Compound; System; Functional; Remark; log10 of the net rate per site in s⁻¹ at 150 °C, for this reaction in the absence of competing ones; log10 of the net rate per site in s⁻¹ at 250 °C, for this reaction in the absence of competing ones; log10 of the net rate per site in s⁻¹ at 350 °C, for this reaction in the absence of competing ones
methylated amorphous SiO2 (a model of SiOCH), with 2.8 Si-CH3 and 1.4 OH per nm²; "reaction O-H* + Ru(EtCp)2 → O-Ru(EtCp)* + EtCpH (Ru(EtCp)2 = bis(ethylcyclopentadienyl)ruthenium) at a full inhibitor layer of butylphosphonic acid (bound by BuPO3H2 + OH* → PC4H10O3* + H2O; 0.7 per nm²), 1.45 nm² cell, gas at 10 Pa"; transition-state theory on optB88-vdW//r2SCAN+rVV10; "not checked against measurements; one patch of a glass that a learned potential made; the slab may have a lower form; with estimated vibrations"; -19.5; -14.9; -12.0